vacancy-compensated Ba-doped Pca2₁ Hf0.5Zr0.5O2, Ba on 3.12% of cation sites and vacancies on 1.56% of O sites, uniform switching through the tetragonal structure, (001) film, ε_biax = +1%, one quasirandom Zr16Hf15BaO63 cell by LDA (remark: not checked against measurements; the tetragonal structure is distorted) → switching barrier E_b 58.2 meV per formula unit, ΔE between final and initial polarization states, E_final − E_initial, with dopants kept on their original sites 43.2 meV per formula unit, P_s along c (ΔP/2) 47.5 μC/cm2
bare monoclinic ZrO2(-111), reaction Zr* + CH3SH(g) → Zr(SCH3)* + H* (on O) at a top Zr atom (originally bonded to 6 O), 1.33 nm² cell by ωB97M-V//r2SCAN+rVV10 (remark: not checked against measurements) → reaction energy of the ligand's uptake -1.85 eV
3C-SiC (F-43m) with V on 1.56% of the Si sites (7.6×10²⁰ cm⁻³), periodic array of neutral dopants, at the undoped r2SCAN lattice, site symmetry -42m by r2SCAN (remark: not checked against measurements; another form is close in energy, and other methods may prefer it) → calculated energy gap change attributable purely to doping-induced lattice strain 0.002 eV
diamond cubic Si (Fd-3m, #227), Cr-Sn pair (Cr(i)–Sn(Si)), charge +1, spin 5/2, about C2v symmetry, nucleus: Si with 4 Si at 2.35 to 2.42 Å and 1 Cr at 2.74 Å, 2.74 Å from the atom with the most spin by r2SCAN on HSE06 geometries → net spin within the atom's Voronoi cell 0.059 electrons
(Zn, Ge) co-doped layered hexagonal GaN with 12.5% Zn and 12.5% Ge on the cation sites, layers held flat, unstressed, disorder represented by a single Ga36Zn6Ge6N48 quasirandom cell by PBEsol (remark: not checked against measurements) → relative energy with respect to the wurtzite phase 426.5 meV per formula unit
non-crystalline In–Ga–Zn oxide with [In]:[Ga]:[Zn] = 1:2:1, O atom (neighbours Ga at 1.84 Å (which has 4 O), In at 2.02 Å (4 O), In at 2.32 Å (6 O)), no defects, quench #6, broadening = 1 eV, energy calibrated to expt. ZnO peak by r2SCAN with a full core hole (remark: such values missed their lab check; a learned potential made the glass) → oxygen K-edge XAS onset (0.25 Mb cross-section threshold) 531.56 eV, center of gravity of the O K-edge absorption from 528 to 548 eV 538.52 eV, X-ray absorption peak energy E_p (O K edge, 1st of 5 peaks) 533.0 eV, O K-edge XAS peak position (peak 2 of 5) 535.7 eV, photon energy at the 3rd of 5 O K-edge absorption maxima 537.5 eV, O K-edge XAS peak position (4th of 5 peaks) 541.0 eV
amorphous In-Ga-Zn oxide (In:Ga:Zn = 3:1:1), O atom (neighbours In at 2.07 Å (which has 4 O), Zn at 2.08 Å (4 O), In at 2.16 Å (6 O), In at 2.21 Å (6 O)), defect-free, quenched sample 7, 1 eV broadening, energy scale calibrated to ZnO's measured peak by r2SCAN with a full core hole (remark: such values missed their lab check; a learned potential made the glass) → oxygen K-edge XAS onset (0.25 Mb cross-section threshold) 531.63 eV, center of gravity of the O K-edge absorption from 528 to 548 eV 538.45 eV, X-ray absorption peak energy E_p (O K edge, 1st of 2 peaks) 534.2 eV, O K-edge XAS peak position (peak 2 of 2) 537.5 eV
amorphous oxide of In and Ga in the atomic ratio 2:1, In atom (neighbours O at 1.99, 2.06, 2.09, 2.22 and 2.52 Å; nearest metal Ga at 2.99 Å; 2.46 Å from the defect) at an O vacancy (charge +2; the missing O was bonded to 4 In; nearest metals In at 2.3 Å, In at 2.4 Å, In at 2.5 Å, In at 2.8 Å and In at 3.0 Å) by r2SCAN (remark: not checked against measurements; a learned potential made the glass; without the cell's charged background, about 0.2 eV higher per unit of positive charge; with the core hole its sign may differ) → initial-state In 1s binding energy relative to the average for indium in the defect-free film 0.63 eV, In 1s binding energy shift in the initial-state approximation, relative to the same atom without the defect 0.52 eV
zinc-blende ZnSe (F-43m), interstitial H, charge +1, no free-carrier scattering, 1e20 defects/cm³ by r2SCAN + T-matrix and Boltzmann transport (remark: this method missed its lab check on dopants that give free carriers; the defect's scattering is probably a little low; rough, as an atom is too loosely held to be harmonic) → lattice thermal conductivity at 300 K with defect scattering from force-constant changes only (defect mass neglected) 10.9 W/(m·K)
diamond-cubic Ge (Fd-3m, #227), H-Sn pair (H(i)–Sn(Ge)), at the measured lattice, charge -1, C3v symmetry, local vibrational mode: the 2nd highest of 2, a bend or wag of H across its bond to Ge, 2-fold degenerate by r2SCAN (remark: the cell may be too small) → harmonic vibrational wavenumber 729 cm^-1, harmonic wavenumber for a supercell of 64 lattice sites with single-k-point sampling 754 cm^-1, harmonic frequency with the defect's H replaced by D 518 cm^-1
amorphous In-Ga-Zn oxide (In:Ga:Zn = 2:1:3), In atom (bonded to 5 O; 3.11 Å from the defect) at an O vacancy (charge 0; the missing O was bonded to 2 In and 1 Zn; nearest metals In at 1.7 Å, In at 2.2 Å, Zn at 2.4 Å, In at 3.0 Å and In at 3.1 Å) by r2SCAN (remark: not checked against measurements; a learned potential made the glass; with the core hole its sign may differ) → initial-state In 1s binding energy relative to the average for indium in the defect-free film 0.31 eV, In 1s binding energy shift in the initial-state approximation, relative to the same atom without the defect 0.01 eV
tetragonal N3Nb4 (I4/mmm, #139), In on the Nb site, most favorable crystallographically distinct site by r2SCAN (remark: not checked against measurements) → heat of solution of indium (references: bulk In and bulk Nb) 3.47 eV
F on O's site in amorphous InGaZnO4 of low density (5.53 g/cm³) by HSE06 (remark: a learned potential made the glass; not checked against measurements; some of the neutral vacancies are shallow in r2SCAN, and may ionise in a larger cell) → standard deviation over sites of the Fermi level, counted upwards from the conduction band minimum, at which the ion takes two electrons and parts into a neutral O vacancy and a distant ion (charge +1) 0.19 eV
Ru(C6H6)(tmm) adsorbed on Ru(0001) precovered with 7.5 NH per nm², 1.59 nm² cell, tmm: trimethylenemethane by optB88-vdW//rev-vdW-DF2 (remark: the same calculation in rev-vdW-DF2 missed its lab check on clean surfaces; the layer has a lower arrangement that the search missed) → ΔE_ads (negative for stable adsorption) -0.80 eV, change in adsorbate binding energy from the clean surface (positive = weakened, negative = strengthened) 0.85 eV
amorphous form of Ga2O3, O atom (neighbours Ga at 1.82 Å (which has 4 O), Ga at 1.94 Å (5 O), Ga at 1.98 Å (6 O); 2.28 Å from the defect) at an O vacancy (charge +2; the missing O was bonded to 3 Ga; nearest metals Ga at 2.1 Å, Ga at 2.1 Å, Ga at 2.2 Å, Ga at 3.1 Å and Ga at 3.1 Å), convolved with a 1 eV broadening function, energies calibrated on the observed peak of ZnO by r2SCAN with half a core hole (remark: not checked against measurements; a learned potential made the glass) → O K-edge absorption intensity at the top of peak 1 of 3 (as a cross section) 1.10 Mb, O K-edge XANES peak height (absolute cross section, 2nd of 3 peaks) 1.07 Mb, maximum cross-section of the 3rd of 3 peaks in the O K-edge absorption spectrum 0.93 Mb
amorphous SiO2 with 4.1 OH groups per square nanometer, reaction O-H* + O-SiF3* → (O)2SiF2* + HF (later ligand exchange; following O-H* + SiF4 → O-SiF3* + HF; the grafted Si is bonded to one O of the surface), surface supercell of 1.45 nm² by ωB97M-V//r2SCAN+rVV10 with a CCSD(T) cluster correction (remark: not checked against measurements; one patch of a glass that a learned potential made) → E_rxn to fully separated products 0.72 eV, reaction energy to the adsorbed products, before desorption 0.38 eV, ΔE_des of the gaseous product 0.34 eV
Fe_5 on clean ZrN(100), minimum-energy configuration found, non-reacted with the surface by RPBE (remark: the same calculation in r2SCAN+rVV10 missed its lab check; a cluster changed between flat and heaped in this method; its magnetic state differs between methods; the flat form isn't level) → binding energy per atom relative to isolated adatoms (positive = bound) 0.77 eV, binding energy of one atom to the rest of the adsorbed cluster, relative to an isolated adatom (positive if bound) 1.44 eV, E_form per atom (vs. bulk metal) 1.15 eV, per-atom atomization energy of the supported cluster, to free atoms and the bare surface 3.12 eV, dissociation energy into adsorbed 3-atom and 2-atom clusters 1.95 eV
a-Si3N4 surface model with NH2 and NH terminations (areal densities of 4.3 and 4.3 nm⁻², respectively), band of the N-H stretch of NH bonded to two Si (one mode per cell) at the reacting site before the step N-H* + SiMe3(NMe2) → N-SiMe3* + HNMe2, simulation cell of 1.2 nm² by PBEsol (remark: one small patch, and a learned potential made the glass) → mean bond distance of the stretching bonds 1.020 angstrom
ZrF4(-111) in the β phase, ligand transfer F* + SOCl2 → Cl* + SOFCl, which hands Cl to a top Zr atom (originally bonded to 6 F), cell area 1.80 nm² by HSE06-D3(BJ)//r2SCAN+rVV10 (remark: r2SCAN+rVV10 missed its lab check on barriers; the barrier may be largely the molecule's release from another site) → intrinsic activation energy (relative to the adsorbed reactant) 1.59 eV, transition state energy with respect to the separated reactants 0.82 eV, E_TS − E_products(ads) 0.04 eV
zinc-blende ZnS (F-43m), interstitial B, in the lowest form on its migration path by HSE06 (remark: a rival form or path lies close; not checked against measurements) → relaxation volume (charge state +3, electron reservoir at the VBM) 41.5 Å3, relaxation volume of the defect with charge +3, electron chemical potential at the CBM 71.9 Å3
[MoO(C4H4O6)(OH)(H2O)2] (solvent: water), octahedral, doublet, ligand bound by 1 alcohol O and 1 carboxyl O, protonated at alcohol O and carboxyl O; ligand, in any protonation state: L-tartrate by ωB97M-V/SMD//B3LYP-D4 with 12 explicit outer waters → total IAO charge of the explicit outer hydration shell 0.21 e
hydroxylated monoclinic HfO2(-111), with 2.3 terminal OH, 2.3 bridging OH and 2.3 H2O per nm², surface Hf atom (bonded to 6 O, and to Br of the adsorbate; 1.9 Å below the adsorbate-free surface's top heavy atom) beside reacted HBr (split into Br (on Hf) and H (on O)), coverage 0.76 per nm² by HSE06 ΔSCF on r2SCAN+rVV10 geometries (remark: its lab check passed, but had no case like this; other products may be lower; less sure for a transition metal in a compound) → XPS chemical shift of Hf 4f7/2 from the substrate component 0.18 eV
the first transition state in the aqueous cleavage of the Ge-Si bond of GeH(OH)2-SiH3 (a cluster model of SiGe) by acid hydrolysis with H3O⁺, 3 further explicit waters, etchant at 1 mol/L, dissociative path; at this point: Ge-Si breaks and H transfer by B3LYP-D4/C-PCM → Ge–Si distance to the leaving group 2.674 angstrom, magnitude of the imaginary wavenumber 1232 cm^-1
α-Al2O3 (R-3c), Ir on Al's site, charge -2, spin 1, about C3 symmetry, nucleus: Ir with 6 O at 2.13 to 2.32 Å, part of the defect and with the most spin by DD-PBE0 on HSE06 geometries (remark: transition-metal guests' couplings missed their lab check; this charge is never the stable one; the orbital term is left out, and may be large; the isotropic part lacks core polarization) → anisotropic ¹⁹³Ir hyperfine constant b (A∥ = a + 2b) -2.51 MHz
wurtzite GaN (P6_3mc, #186), interstitial P atom, under the most favourable growth conditions for the dopant, Δμ_P = -0.78 eV relative to the elemental phase by r2SCAN with HSE06 band edges (remark: a lower state may be missing; not checked against measurements) → formation energy at the VBM for charge state +2 4.35 eV
thermal ALD of ZrSi2 on Si-terminated ZrSi2(021) (axes c < a < b) from Zr(N(CH3)2)4, then SiH3CH3, doses: 10 Pa for 2 s then 100 Pa for 10 s, with 5 s purges by a mean-field microkinetic model on RPBE//rev-vdW-DF2 (worse than guessing on published processes) (remark: this model missed its lab check; growth from the precursor alone may be false; the model has no sink for the precursor's carbon, so any that stays limits growth; saturation is unsure, as dense layers rebuild the surface; no growth of ZrSi2, with solid SiC favoured; that may be false, as this functional puts deposition too far uphill) → net GPC (Si, 300 °C) 0.018 atoms/nm², net GPC (Zr, 300 °C) 0.00 atoms/nm²
pristine (111) facet of Pt, ordered monolayer of the phosphonic acid C12H11O3P (R-PO(OH)2 → RPO3H* + ½ H2, R = biphenyl-4-yl) by optB88-vdW on rev-vdW-DF2 geometries (remark: not checked against measurements; a small difference, which magnifies errors) → ΔE_rxn per additional molecule for a coverage change from 3.75 to 4.28 nm⁻² (exothermic if negative) -1.8 eV
HfSiO4 (I41/amd), Si on Hf's site next to Ti on Hf's site, charge -1, spin 1/2, about Cs symmetry, nucleus: O with 1 Si at 1.63 Å, 1 Ti at 2.11 Å and 1 Hf at 2.23 Å, 2.11 Å from the atom with the most spin, mean of 2 alike by HSE06 → a_iso(¹⁷O) 4.12 MHz, ¹⁷O anisotropic hfi parameter (A∥ − a)/2 -0.40 MHz, ¹⁷O nuclear quadrupole coupling e²Qq/h -3.19 MHz, quadrupolar asymmetry parameter η_Q 0.80, net spin within the atom's Voronoi cell 0.000 electrons, integrated s spin density inside the atomic PAW sphere -0.001 electrons
MoSi2(10-11) surface reaction SiI2* → SiI* + I* (hexagonal crystal structure, Si-terminated slab) by harmonic transition-state theory on r2SCAN+rVV10//rev-vdW-DF2 (remark: the same calculation in rev-vdW-DF2 missed its lab check on barriers) → base-10 logarithm of the reactive sticking coefficient at 300 °C 0.0
gas-phase reaction Ru(cyclo[CHCHCHCHN])(EtCp) + Si(CH3)(OSiH3)3 → Ru(cyclo[CHCHCHCHN])(CH3) + Si(OSiH3)3(cyclo[C(CH2CH3)CHCHCHCH]), second reactant: a molecular model of a methyl; surface modeled: a low-k organosilicate by PW6B95-D3(BJ)//ωB97X-D3(BJ) (remark: not checked against measurements) → enthalpy of reaction at 298 K 373.6 kJ/mol
H2* → 2 H* on Al/Sc-terminated Al3Sc(111) at 6.0 I nm⁻² precoverage, A = 1.16 nm² by r2SCAN+rVV10//rev-vdW-DF2 (remark: not checked against measurements) → ΔE_r (each adsorbed species calculated separately) -0.72 eV
homogeneous gas-phase protolytic reaction between SiCl(CH3)3 and HBr producing SiBrCl(CH3)2 and CH4 by ωB97X-D3(BJ) → H-C distance (new bond, second product) 1.10 angstrom, Mayer's bond order for the new hydrogen-carbon bond in the second-listed product 1.00